(010)-oriented NiSi contact on (001)-oriented silicon, with tin substituted for silicon at the interface (1.69·10¹⁴ at./cm²) was studied in HSE06 hybrid DFT (remark: an idealized interface; the same calculation in r2SCAN failed its lab check), where its relative energy E_rel on an interior Si lattice site (main interface site taken as zero) equals 0.45 eV, its substitutional impurity energy in the third atomic plane of silicon, referenced to the principal interface site equals 0.34 eV, its relative energy when substituting for Si in the first Si atomic layer (main interface site = 0) equals 0.00 eV and its ΔE (substituting for Si in bulk NiSi, relative to the main interface site) equals 0.81 eV.